Y2Ru4IrB4 (space group Fmmm) was studied in r²SCAN, where its shear modulus of elasticity equals 88.4 GPa, its Young modulus equals 232 GPa, its negative ratio of transverse to axial strain equals 0.31, its D_calc equals 9.03 g/cm³, its bulk modulus of elasticity equals 204 GPa and its universal anisotropic index equals 0.18.
Mg3Ni2Si4 (space group C2/m) was studied in r²SCAN, where its shear modulus of elasticity equals 35.2 GPa, its Young modulus equals 94.2 GPa, its negative ratio of transverse to axial strain equals 0.34, its D_calc equals 3.62 g/cm³, its bulk modulus of elasticity equals 94.9 GPa and its universal anisotropic index equals 0.58.
Within r2SCAN+rVV10, C14H22Cu3O16S2 (space group P-1) is found to have a shear modulus of elasticity of 6.6 GPa, a Young modulus of 17.8 GPa, a negative ratio of transverse to axial strain of 0.35, a D_calc of 2.09 g/cm³, a bulk modulus of elasticity of 18.4 GPa and a universal anisotropic index of 3.4.
Within r2SCAN+rVV10, C14H16N2S (space group P-1) is found to have a shear modulus of elasticity of 5.5 GPa, a Young modulus of 14.0 GPa, a negative ratio of transverse to axial strain of 0.27, a D_calc of 1.34 g/cm³, a bulk modulus of elasticity of 9.8 GPa and a universal anisotropic index of 2.8.